Relaxed structures from a DFT study of interstitial O near the interface of orthorhombic Hf0.5Zr0.5O2(100) on amorphous SiO2

They can include metastable forms and reference structures, such as a clean host or a free molecule. Learned potentials proposed many of the starting structures, and made any amorphous part.

A periodic cell (Hf25O175Si37Zr25), relaxed in r2SCAN:
262
Lattice="11.3069 0 0 0.0483 11.343 0 0 0 25.8547" pbc="T T T"
O 11.168 10.252 0.021
O 6.713 1.059 0.141
O 2.873 5.998 0.102
O 4.945 7.642 0.196
O 7.26 8.838 0.232
O 9.291 1.866 0.256
O 0.348 6.778 0.277
O 2.426 10.901 0.346
O 4.869 4.105 0.365
Zr 2.399 1.817 0.937
Zr 9.11 4.109 0.912
Hf 1.1 4.979 0.938
Hf 3.545 9.281 1.016
Zr 11.277 8.588 1.182
Hf 5.894 2.767 1.328
Zr 4.629 5.83 1.257
Zr 6.814 10.685 1.256
Hf 10.445 0.595 1.413
Hf 8.213 7.388 1.373
O 8.776 10.731 1.722
O 4.233 1.595 1.765
O 10.909 3.67 1.796
O 6.589 6.175 1.815
O 1.857 8.431 1.839
O 0.913 1.07 2.436
O 7.671 3.311 2.401
O 2.002 3.38 2.43
O 5.295 10.072 2.382
O 9.883 7.92 2.544
O 3.15 5.561 2.582
O 8.889 5.596 2.551
O 4.154 7.89 2.62
O 6.462 1.011 2.726
O 11.014 10.226 2.667
O 0.671 6.124 2.89
O 7.455 8.664 2.947
O 5.269 4.036 2.966
O 2.99 10.715 3.002
O 9.763 1.608 3.088
Zr 4.578 0.486 3.605
Zr 0.229 2.835 3.601
Zr 7.065 5.107 3.608
Zr 2.41 7.329 3.59
Zr 9.241 9.697 3.706
Hf 3.403 4.039 3.944
Hf 5.615 8.591 3.945
Hf 7.925 1.805 4
Hf 10.291 6.302 3.992
Hf 1.238 10.878 3.958
O 3.467 1.958 4.428
O 5.81 6.525 4.414
O 1.2 8.79 4.445
O 10.319 4.241 4.483
O 8.065 11.098 4.505
O 0.497 1.267 5.011
O 7.28 3.563 5.035
O 2.747 5.762 5.04
O 9.549 8.094 5.048
O 5.038 10.319 5.023
O 1.669 3.525 5.214
O 8.465 5.839 5.196
O 3.869 8.057 5.214
O 10.683 10.396 5.25
O 6.168 1.299 5.328
O 9.144 2.029 5.733
O 4.661 4.219 5.664
O 0.19 6.522 5.67
O 6.945 8.809 5.668
O 2.469 11.055 5.703
Zr 4.576 6.265 6.17
Zr 0.049 8.65 6.234
Zr 2.322 1.784 6.287
Zr 9.089 4.096 6.285
Zr 6.82 10.887 6.293
Hf 10.347 0.659 6.59
Hf 5.876 2.897 6.647
Hf 1.369 5.114 6.575
Hf 8.104 7.438 6.586
Hf 3.61 9.664 6.65
O 6.454 6.159 7.039
O 10.942 3.959 7.104
O 1.881 8.493 7.084
O 4.15 1.815 7.158
O 8.658 10.866 7.171
O 0.791 1.203 7.574
O 3.093 5.814 7.647
O 4.861 7.912 7.592
O 9.887 7.984 7.646
O 5.357 10.338 7.649
O 7.623 3.464 7.716
O 11.034 10.261 7.81
O 2.019 3.468 7.942
O 8.761 5.717 7.851
O 6.525 1.216 7.986
O 0.607 6.178 8.265
O 3.011 11.008 8.307
O 9.765 1.801 8.415
O 5.221 4.035 8.395
O 7.531 8.594 8.367
O 3.872 8.452 8.513
Zr 4.738 0.692 8.937
Zr 0.179 2.974 8.923
Zr 6.896 5.277 8.915
Zr 2.113 7.296 8.945
Zr 9.21 9.793 8.893
Hf 1.195 10.954 9.114
Hf 10.101 6.495 9.207
Hf 7.936 1.98 9.344
Hf 3.458 4.115 9.404
Hf 5.761 8.74 9.458
O 1.238 8.916 9.64
O 10.325 4.439 9.832
O 5.703 6.672 9.769
O 3.555 2.051 10.008
O 8.277 11.327 9.983
O 0.661 1.338 10.095
O 2.812 5.924 10.311
O 9.62 8.229 10.279
O 5.208 10.58 10.261
O 7.318 3.769 10.397
O 8.418 6.049 10.437
O 10.713 10.488 10.356
O 1.632 3.648 10.632
O 6.222 1.551 10.673
O 0.2 6.693 10.866
O 7.09 9.024 11.046
O 9.183 2.261 11.123
O 4.699 4.335 11.083
O 4.216 8.38 11.076
O 2.217 10.94 11.087
Zr 2.196 1.638 11.508
Zr 9.053 4.312 11.49
Zr 0.152 8.798 11.454
Hf 9.983 0.482 11.687
Zr 4.518 6.491 11.661
Zr 6.748 11.051 11.718
Hf 1.226 5.335 11.866
Hf 8.252 7.595 11.938
Hf 5.952 3.1 12.128
O 6.474 6.343 12.273
O 1.833 8.403 12.322
Hf 3.319 9.739 12.372
O 10.9 4.031 12.497
O 0.281 1.524 12.602
O 8.471 11.212 12.641
O 2.942 5.871 12.859
O 9.957 8.215 12.907
O 3.459 0.84 12.961
O 8.897 5.799 13.016
O 10.97 10.396 12.961
O 6.056 1.308 13.165
O 7.591 3.763 13.239
O 5.241 10.371 13.16
O 1.927 3.285 13.261
Si 0.304 2.912 13.405
O 4.535 3.429 13.58
O 4.699 7.442 13.614
O 7.373 8.197 13.679
Si 4.81 0.489 13.83
O 0.767 5.894 13.798
Si 6.232 7.091 13.785
Si 10.366 9.331 14.044
Si 8.023 5.064 14.195
O 2.772 9.883 14.309
Si 3.173 3.532 14.399
Si 2.245 6.162 14.373
O 6.72 5.869 14.764
O 11.085 2.728 14.868
O 0.327 8.809 14.867
O 9.207 9.631 15.129
O 2.873 4.902 15.187
O 2.46 7.442 15.304
Si 1.894 8.961 15.275
O 4.764 0.674 15.449
O 2.868 2.357 15.474
O 8.969 4.878 15.487
O 0.363 0.303 15.966
Si 11.098 1.793 16.185
Si 4.093 1.837 16.392
O 9.545 7.353 16.431
O 9.539 1.629 16.569
O 5.063 3.145 16.56
Si 9.208 8.941 16.612
Si 9.513 5.767 16.746
O 1.768 9.579 16.793
O 10.923 5.094 17.176
Si 0.508 10.525 17.166
O 0.593 2.653 17.293
O 7.511 3.05 17.359
O 7.772 9.118 17.392
O 10.416 9.703 17.402
Si 6.048 3.555 17.778
O 3.638 1.415 17.895
Si 8.751 2.173 17.863
O 8.633 5.548 18.066
Si 11.161 3.81 18.151
O 6.097 5.13 18.175
O 0.687 0.077 18.502
O 8.207 0.898 18.672
O 9.789 3.106 18.702
Si 7.08 8.888 18.867
Si 7.36 5.788 18.994
O 5.57 2.702 19.067
O 5.468 9.027 19.157
O 7.339 7.36 19.283
Si 4.237 1.837 19.363
O 0.761 4.249 19.387
O 1.313 6.866 19.67
O 7.787 9.933 19.875
Si 8.468 0.019 19.995
O 0.645 9.375 19.962
Si 0.313 10.939 19.987
O 4.661 0.499 20.135
O 10.067 11.137 20.257
O 3.307 2.663 20.42
O 7.512 5.042 20.416
Si 1.204 5.413 20.383
O 3.119 8.686 20.433
Si 1.573 8.216 20.535
Si 4.724 8.767 20.597
O 2.666 5.114 20.974
O 1.033 0.428 21.118
O 7.926 0.865 21.232
O 5.112 4.358 21.204
O 5.251 7.418 21.326
Si 3.602 3.909 21.453
O 0.183 5.519 21.64
Si 4.686 0.131 21.717
Si 6.619 4.605 21.69
O 5.113 9.914 21.683
O 1.022 7.963 22.045
O 7.243 3.241 22.264
O 3.269 0.344 22.403
Si 7.222 1.644 22.418
O 5.72 1.064 22.539
Si 1.704 0.633 22.557
O 6.541 5.755 22.833
Si 0.439 6.635 22.794
Si 5.5 7 22.874
O 3.417 3.663 23.05
O 1.428 2.123 23.133
O 4.111 6.663 23.615
O 10.393 6.772 23.658
O 6.193 8.207 23.728
O 1.191 10.911 23.654
O 8.076 1.358 23.769
O 1.621 6.228 23.8
Si 2.528 2.838 24.13
Si 2.837 6.939 24.613
O 3.314 1.711 24.962
O 2.679 8.47 25.111
Si 10.19 6.437 25.247
Si 5.882 8.671 25.226
Si 1.113 11.084 25.242
Si 7.913 1.887 25.261
O 1.874 3.568 25.481
O 10.688 4.793 25.502
O 7.429 3.394 25.608
O 5.205 10.097 25.603
O 0.571 1.212 25.761
O 8.637 5.89 25.787
O 9.677 7.977 25.844

A periodic cell (Hf25O175Si37Zr25, charge -1, net moment 1 μB), relaxed in r2SCAN:
262
Lattice="11.3069 0 0 0.0483 11.343 0 0 0 25.8547" pbc="T T T"
O 9.702 8.011 0.001
O 11.197 10.274 0.038
O 6.745 1.077 0.154
O 2.887 6.018 0.153
O 4.955 7.663 0.227
O 7.278 8.863 0.225
O 9.321 1.902 0.275
O 0.357 6.799 0.305
O 4.887 4.136 0.387
O 2.452 10.936 0.362
Zr 2.422 1.851 0.947
Zr 9.117 4.149 0.936
Hf 1.102 4.992 0.944
Hf 3.568 9.332 1.086
Zr 11.311 8.616 1.209
Zr 4.658 5.853 1.3
Zr 6.849 10.702 1.278
Hf 10.472 0.625 1.437
Hf 5.915 2.796 1.353
Hf 8.241 7.423 1.388
O 4.26 1.608 1.749
O 8.81 10.765 1.732
O 10.915 3.726 1.818
O 6.614 6.21 1.837
O 1.885 8.447 1.871
O 0.947 1.107 2.444
O 7.695 3.349 2.409
O 2.011 3.43 2.402
O 5.33 10.099 2.403
O 3.204 5.607 2.649
O 8.914 5.637 2.568
O 9.913 7.948 2.553
O 6.49 1.05 2.738
O 4.19 7.934 2.668
O 11.039 10.254 2.694
O 0.717 6.148 2.922
O 7.486 8.715 2.913
O 5.289 4.05 2.99
O 3.025 10.72 2.989
O 9.8 1.661 3.088
Zr 4.611 0.519 3.614
Zr 0.242 2.878 3.621
Zr 7.087 5.145 3.645
Zr 2.466 7.348 3.642
Zr 9.255 9.726 3.741
Hf 7.96 1.867 4.02
Hf 3.394 4.066 3.978
Hf 10.338 6.321 4.011
Hf 5.673 8.61 3.988
Hf 1.277 10.912 3.974
O 3.418 1.954 4.373
O 10.31 4.273 4.506
O 5.833 6.522 4.452
O 1.287 8.821 4.48
O 8.146 11.196 4.505
O 0.523 1.305 5.011
O 9.662 8.123 5.034
O 5.097 10.364 5.017
O 7.323 3.599 5.051
O 2.771 5.833 5.127
O 1.648 3.583 5.214
O 8.473 5.913 5.227
O 6.206 1.363 5.334
O 4.002 8.092 5.289
O 10.743 10.417 5.264
O 7.175 8.965 5.535
O 4.504 4.092 5.692
O 0.217 6.529 5.714
O 2.478 11.083 5.71
O 9.203 2.075 5.753
Zr 2.344 1.822 6.27
Zr 9.081 4.142 6.317
Zr 4.609 6.233 6.286
Zr 0.13 8.672 6.258
Zr 6.893 10.961 6.287
Hf 10.398 0.68 6.596
Hf 8.236 7.556 6.57
Hf 3.663 9.677 6.621
Hf 5.873 2.954 6.71
Hf 1.387 5.146 6.677
O 6.241 5.161 6.984
O 4.166 1.685 7.136
O 6.294 7.182 7.124
O 1.927 8.552 7.129
O 10.934 4.018 7.175
O 8.744 10.896 7.154
O 0.86 1.172 7.585
O 5.441 10.214 7.594
O 3.199 5.634 7.74
O 9.976 7.99 7.656
O 7.762 3.357 7.815
O 8.691 5.792 7.844
O 11.109 10.26 7.816
O 2.008 3.403 7.947
O 6.575 1.14 7.979
O 4.159 8.085 7.985
O 7.637 8.759 8.349
O 0.761 6.251 8.363
O 3.092 10.853 8.376
O 9.822 1.709 8.469
O 5.23 3.639 8.612
Zr 4.774 0.678 8.949
Zr 6.919 5.146 8.949
Zr 2.494 7.436 8.934
Zr 9.307 9.821 8.883
Zr 0.188 2.892 8.956
Hf 10.2 6.445 9.184
Hf 5.768 8.67 9.192
Hf 1.264 10.858 9.151
Hf 7.959 1.928 9.374
Hf 3.414 4.013 9.41
O 5.674 6.552 9.66
O 1.226 8.801 9.671
O 10.295 4.37 9.813
O 3.512 1.937 10.03
O 8.339 11.288 10.023
O 0.683 1.233 10.115
O 9.625 8.194 10.245
O 5.245 10.45 10.155
O 2.735 5.835 10.308
O 8.426 5.999 10.42
O 10.764 10.422 10.393
O 7.307 3.714 10.463
O 3.921 8.208 10.63
O 6.206 1.453 10.654
O 1.608 3.565 10.657
O 11.312 6.563 11.021
O 7.001 8.913 10.96
O 4.655 4.295 11.119
O 9.178 2.228 11.18
O 2.295 10.828 11.165
Zr 9.064 4.306 11.512
Zr 4.472 6.411 11.489
Zr 0.139 8.693 11.46
Zr 2.189 1.545 11.554
Hf 9.972 0.42 11.695
Zr 6.742 10.933 11.663
Hf 8.253 7.58 11.843
Hf 1.245 5.3 11.875
Hf 5.923 3.042 12.143
O 6.41 6.394 12.175
O 1.814 8.209 12.329
Hf 3.357 9.471 12.333
O 10.886 4.015 12.526
O 0.263 1.494 12.63
O 8.46 11.085 12.618
O 3.017 5.82 12.882
O 9.908 8.198 12.907
O 3.48 1.019 13.021
O 8.802 5.824 13.02
O 10.988 10.351 12.975
O 5.157 10.392 13.075
O 6.105 1.261 13.164
O 1.91 3.279 13.294
O 7.472 3.814 13.267
O 4.635 7.738 13.252
Si 0.293 2.888 13.421
O 4.562 3.426 13.633
Si 6.136 7.251 13.599
O 7.317 8.303 13.561
Si 4.808 0.502 13.798
O 0.799 5.857 13.813
Si 10.346 9.297 14.038
Si 7.838 5.163 14.168
O 2.718 9.85 14.211
Si 3.176 3.506 14.412
Si 2.277 6.121 14.366
O 6.519 6.033 14.646
O 11.055 2.711 14.885
O 0.305 8.736 14.861
O 9.21 9.621 15.147
O 2.886 4.877 15.216
Si 1.88 8.927 15.215
O 2.525 7.435 15.252
O 4.778 0.651 15.432
O 2.87 2.341 15.506
O 8.723 4.982 15.51
O 0.378 0.296 15.975
Si 11.088 1.774 16.198
Si 4.117 1.813 16.382
O 9.529 7.364 16.471
O 9.535 1.577 16.603
O 5.074 3.135 16.555
Si 9.222 8.955 16.636
Si 9.43 5.774 16.741
O 1.792 9.554 16.734
O 10.829 5.022 17.074
Si 0.552 10.505 17.154
O 0.568 2.634 17.32
O 7.518 3.068 17.335
O 7.794 9.155 17.433
O 10.452 9.701 17.41
Si 6.055 3.569 17.763
O 3.693 1.383 17.896
Si 8.723 2.161 17.865
Si 11.106 3.809 18.128
O 8.651 5.569 18.129
O 6.109 5.147 18.159
O 0.794 0.02 18.503
O 8.11 0.92 18.684
O 9.757 3.088 18.713
Si 7.088 8.914 18.9
Si 7.348 5.804 19.015
O 5.586 2.735 19.066
O 5.475 9.067 19.187
O 7.316 7.378 19.299
Si 4.271 1.842 19.359
O 0.685 4.321 19.351
O 1.291 6.902 19.681
O 7.807 9.945 19.918
Si 8.457 0.052 19.997
O 0.584 9.38 20.043
Si 0.325 10.956 19.979
O 10.077 11.233 20.147
O 4.729 0.531 20.158
O 3.31 2.664 20.393
O 7.488 5.061 20.437
Si 1.177 5.44 20.374
O 3.103 8.726 20.411
Si 1.565 8.239 20.562
Si 4.708 8.793 20.614
O 2.649 5.108 20.917
O 1.017 0.443 21.13
O 5.093 4.375 21.2
O 7.962 0.883 21.264
O 5.216 7.44 21.348
Si 3.583 3.914 21.428
Si 4.7 0.158 21.739
Si 6.592 4.619 21.706
O 0.198 5.534 21.664
O 5.083 9.931 21.711
O 1.077 7.958 22.084
O 7.218 3.253 22.272
O 3.27 0.409 22.38
Si 7.24 1.658 22.447
Si 1.7 0.66 22.565
O 5.75 1.052 22.58
O 6.514 5.772 22.843
Si 0.468 6.64 22.83
Si 5.478 7.023 22.9
O 3.388 3.681 23.023
O 1.405 2.148 23.131
O 4.099 6.68 23.647
O 10.413 6.8 23.673
O 6.176 8.229 23.745
O 1.22 10.932 23.668
O 8.111 1.399 23.787
O 1.632 6.228 23.85
Si 2.512 2.863 24.126
Si 2.841 6.964 24.669
O 3.31 1.738 24.946
O 2.679 8.495 25.15
Si 7.941 1.915 25.288
Si 10.204 6.468 25.266
Si 5.883 8.694 25.252
Si 1.14 11.108 25.261
O 1.875 3.601 25.47
O 10.697 4.82 25.505
O 7.444 3.42 25.622
O 5.211 10.12 25.63
O 0.593 1.237 25.768
O 8.65 5.923 25.795

A periodic cell (Hf25O175Si37Zr25, charge -2), relaxed in r2SCAN:
262
Lattice="11.3069 0 0 0.0483 11.343 0 0 0 25.8547" pbc="T T T"
O 9.669 7.995 0.025
O 6.687 1.089 0.1
O 2.878 6.014 0.113
O 11.155 10.246 0.06
O 4.932 7.633 0.208
O 9.279 1.857 0.284
O 0.352 6.813 0.306
O 7.234 8.847 0.298
O 4.836 4.117 0.368
O 2.412 10.919 0.363
Zr 9.124 4.131 0.93
Zr 2.378 1.821 0.973
Hf 1.115 5.015 0.985
Hf 3.533 9.317 1.067
Hf 5.858 2.769 1.321
Zr 4.614 5.837 1.303
Zr 11.237 8.61 1.272
Zr 6.791 10.749 1.259
Hf 8.204 7.378 1.403
Hf 10.405 0.566 1.485
O 4.228 1.537 1.739
O 10.933 3.726 1.819
O 6.598 6.121 1.759
O 8.716 10.722 1.755
O 1.835 8.472 1.86
O 7.65 3.335 2.383
O 5.311 10.052 2.387
O 0.911 1.054 2.453
O 2.012 3.359 2.453
O 8.901 5.585 2.538
O 3.097 5.541 2.586
O 4.113 7.876 2.599
O 9.835 7.929 2.585
O 6.454 1.041 2.724
O 10.954 10.24 2.744
O 0.662 6.151 2.882
O 5.244 3.945 2.956
O 3.002 10.692 3.014
O 9.779 1.7 3.069
O 7.414 8.487 3.092
Zr 4.597 0.47 3.631
Zr 0.25 2.836 3.615
Zr 7.032 5.087 3.595
Zr 2.381 7.321 3.629
Zr 9.115 9.6 3.931
Hf 7.944 1.887 4.004
Hf 3.436 4.068 4.006
Hf 10.3 6.268 4.005
Hf 5.548 8.47 3.963
Hf 1.226 10.842 3.978
O 5.527 6.289 4.2
O 3.484 1.962 4.417
O 10.31 4.234 4.515
O 1.172 8.782 4.458
O 8.167 11.302 4.477
O 0.51 1.247 5.011
O 5.193 10.287 5.022
O 7.283 3.591 5.07
O 2.777 5.782 5.096
O 8.381 5.861 5.15
O 9.73 7.941 5.058
O 3.716 8.121 5.148
O 1.671 3.533 5.226
O 6.172 1.346 5.332
O 10.683 10.36 5.346
O 4.63 4.182 5.725
O 0.265 6.466 5.688
O 7.92 9.306 5.669
O 2.541 11.063 5.679
O 9.197 2.081 5.764
O 6.053 7.915 5.915
Zr 4.644 6.368 6.203
Zr 2.339 1.776 6.26
Zr 9.101 4.134 6.305
Zr 0.075 8.592 6.288
Zr 6.94 10.979 6.288
Hf 7.964 7.452 6.532
Hf 10.372 0.666 6.62
Hf 3.722 9.652 6.587
Hf 5.872 2.925 6.684
Hf 1.419 5.12 6.653
O 6.42 5.856 7.098
O 1.939 8.587 7.134
O 4.15 1.726 7.171
O 10.964 3.995 7.168
O 8.694 11.078 7.357
O 0.85 1.138 7.58
O 5.462 10.266 7.65
O 3.189 5.674 7.702
O 9.89 8.003 7.671
O 7.685 3.417 7.762
O 8.796 5.735 7.823
O 11.055 10.236 7.845
O 2.027 3.397 7.949
O 4.267 8.016 7.892
O 6.527 1.203 8.013
O 0.763 6.289 8.33
O 7.502 8.554 8.331
O 3.094 10.824 8.36
O 9.823 1.807 8.481
O 5.25 3.86 8.5
Zr 6.952 5.205 8.932
Zr 2.512 7.444 8.86
Zr 9.253 9.755 8.861
Zr 4.755 0.665 8.952
Zr 0.2 2.923 8.951
Hf 1.246 10.842 9.126
Hf 10.207 6.474 9.155
Hf 3.437 4.067 9.349
Hf 5.703 8.739 9.281
Hf 7.964 1.932 9.353
O 5.699 6.627 9.678
O 1.229 8.79 9.665
O 10.33 4.4 9.83
O 3.548 1.987 10.011
O 0.693 1.235 10.092
O 8.325 11.299 10.059
O 2.741 5.855 10.275
O 9.61 8.194 10.262
O 5.174 10.493 10.264
O 7.324 3.707 10.447
O 8.428 6.009 10.406
O 10.736 10.414 10.367
O 1.617 3.579 10.648
O 3.906 8.236 10.582
O 6.213 1.476 10.672
O 11.331 6.59 11.014
O 7.021 8.97 10.965
O 4.676 4.326 11.085
O 2.286 10.849 11.136
O 9.193 2.241 11.177
Zr 0.155 8.704 11.444
Zr 2.195 1.572 11.512
Zr 9.072 4.312 11.491
Zr 4.478 6.431 11.454
Hf 9.967 0.426 11.672
Zr 6.763 10.986 11.698
Hf 1.247 5.309 11.846
Hf 8.256 7.591 11.834
Hf 5.926 3.064 12.115
O 6.413 6.408 12.169
O 1.836 8.264 12.332
Hf 3.372 9.529 12.309
O 10.888 4.033 12.524
O 0.272 1.507 12.605
O 8.473 11.139 12.662
O 3.017 5.845 12.852
O 9.909 8.212 12.901
O 3.474 1.015 12.998
O 8.803 5.839 13.01
O 10.993 10.368 12.959
O 5.174 10.409 13.115
O 6.094 1.294 13.18
O 4.637 7.765 13.215
O 1.911 3.299 13.28
O 7.464 3.832 13.259
Si 0.297 2.897 13.398
O 4.553 3.446 13.611
Si 6.133 7.272 13.582
O 7.317 8.321 13.553
Si 4.797 0.525 13.801
O 0.802 5.89 13.788
Si 10.348 9.317 14.021
Si 7.83 5.181 14.15
O 2.724 9.893 14.202
Si 2.28 6.157 14.332
Si 3.172 3.538 14.391
O 6.515 6.057 14.637
O 11.062 2.721 14.867
O 0.306 8.768 14.856
O 9.211 9.633 15.137
O 2.89 4.915 15.19
O 2.529 7.469 15.227
Si 1.885 8.963 15.194
O 4.752 0.678 15.438
O 2.859 2.385 15.5
O 8.71 4.994 15.5
O 0.37 0.314 15.97
Si 11.088 1.796 16.182
Si 4.094 1.842 16.381
O 9.52 7.373 16.473
O 9.533 1.612 16.588
O 5.068 3.148 16.567
Si 9.22 8.967 16.623
Si 9.418 5.782 16.731
O 1.791 9.582 16.723
O 10.819 5.036 17.07
Si 0.545 10.523 17.148
O 0.569 2.655 17.307
O 7.509 3.062 17.366
O 7.79 9.169 17.42
O 10.447 9.713 17.404
Si 6.044 3.564 17.782
O 3.657 1.416 17.896
Si 8.733 2.167 17.869
Si 11.108 3.824 18.122
O 8.637 5.563 18.118
O 6.094 5.143 18.172
O 0.763 0.051 18.497
O 8.154 0.905 18.68
O 9.766 3.096 18.717
Si 7.089 8.919 18.887
Si 7.341 5.805 19.011
O 5.569 2.724 19.08
O 5.479 9.075 19.186
O 0.691 4.338 19.342
O 7.317 7.381 19.277
Si 4.239 1.848 19.367
O 1.319 6.907 19.683
O 7.816 9.937 19.91
Si 8.47 0.041 20.002
O 0.631 9.392 20
Si 0.336 10.963 19.983
O 4.666 0.52 20.155
O 10.084 11.205 20.191
O 3.296 2.672 20.414
O 7.477 5.071 20.436
Si 1.176 5.449 20.381
O 3.126 8.715 20.448
Si 1.579 8.245 20.565
Si 4.733 8.798 20.627
O 2.635 5.104 20.948
O 1.028 0.442 21.138
O 5.083 4.375 21.219
O 7.941 0.875 21.251
O 5.269 7.453 21.35
Si 3.573 3.914 21.462
O 0.172 5.561 21.648
Si 4.678 0.16 21.743
Si 6.589 4.621 21.709
O 5.112 9.944 21.712
O 1.036 7.985 22.07
O 7.23 3.254 22.252
O 3.254 0.368 22.411
Si 7.229 1.66 22.437
Si 1.686 0.651 22.593
O 5.725 1.085 22.552
O 6.525 5.766 22.85
Si 0.446 6.659 22.826
Si 5.5 7.027 22.908
O 1.402 2.147 23.141
O 3.381 3.674 23.052
O 4.099 6.69 23.61
O 10.403 6.81 23.683
O 1.171 10.933 23.684
O 8.096 1.389 23.773
O 1.635 6.242 23.81
O 6.205 8.217 23.767
Si 2.501 2.855 24.16
Si 2.841 6.968 24.642
O 3.287 1.715 24.96
O 2.684 8.497 25.119
Si 7.919 1.915 25.275
Si 10.202 6.465 25.282
Si 5.872 8.676 25.273
Si 1.086 11.095 25.284
O 1.862 3.588 25.501
O 10.704 4.823 25.512
O 7.441 3.422 25.597
O 5.186 10.104 25.603
O 0.542 1.219 25.795
O 8.647 5.906 25.787
